{"compound": "gas-phase electron–GeF4 collision process yielding the GeF3⁺ fragment ion, a neutral F atom and 2 free electrons", "method": "B2GP-PLYP-D3(BJ)//ωB97X-D3(BJ)", "remark": "not checked against measurements", "0 K thermochemical threshold energy [eV]": 15.36}